First-principles data

La2Cr4Si3GeC2 (#107) by DFT-PBEsol => formation energy per atom -0.48 eV/atom
Rb2LiIrH6 (P-3m1) by revTPSS (remark: doubtful: it includes the strain energy of another functional's geometry) => formation energy per atom -0.38 eV/atom
YPd6Zn5 (#65) by DFT-PBEsol => formation energy per atom -0.61 eV/atom
Sr5CaO6 (#12) by DFT (LDA) (remark: doubtful: it includes the strain energy of another functional's geometry) => formation energy per atom -3.14 eV/atom
TaNbWRu (F-43m) by DFT-PBEsol => formation energy per atom -0.22 eV/atom
VRu3Si2 (#123) by DFT-r2SCAN (remark: doubtful: it includes the strain energy of another functional's geometry) => formation energy per atom -0.58 eV/atom
V2RhGa (I4/mmm) by PET-OMat-S (machine-learned potential) => formation energy per atom -0.39 eV/atom
Au3AgSn3 (#148) by DFT (LDA) (remark: doubtful: it includes the strain energy of another functional's geometry) => formation energy per atom -0.08 eV/atom
Zr3Ti2N5 (#139) by DFT-PBEsol => formation energy per atom -1.86 eV/atom
BaCa3Ge2 (Pmc21) by DFT-PBEsol => formation energy per atom -0.62 eV/atom
Cs2MgSn (#63) by PET-OMat-S (machine-learned potential) => formation energy per atom -0.17 eV/atom
Hg3Te2S (#5) by DFT-r2SCAN (remark: doubtful: it includes the strain energy of another functional's geometry) => formation energy per atom -0.14 eV/atom
HfTi2Te6 (#162), 2D sheet, 1-layer by rev-vdW-DF2 (remark: doubtful: it includes the strain energy of another functional's geometry) => formation energy per atom -0.65 eV/atom
Au4Bi4O4SeS3 (#44) by DFT-r2SCAN => formation energy per atom -0.70 eV/atom
Mg3Ir2CuIn3 (P-62m) by DFT-r2SCAN => formation energy per atom -0.25 eV/atom
Pb5Se3Te2 (#71) by PET-OMat-S (machine-learned potential) => formation energy per atom -0.49 eV/atom